Within HSE06, Sr2AgHgBi2 (space group P3m1, #156) (superlattice, 1/1 stacking) is found to have a calculated energy band gap of 0.00 eV.

Within PBEsol, TiMn2B (space group Cmcm, #63) is found to have a volume of 10.3 Å³ per atom.

Pd5Ru (space group Cmmm, #65) was studied in GAM, where its volume equals 15.6 Å³ per atom.

AlAg (space group P-3m1) (4 + 4 superlattice) was studied in HSE06, where its density of states N(E) averaged over approximately E_F ± 0.4 eV equals 0.279 states/eV per atom.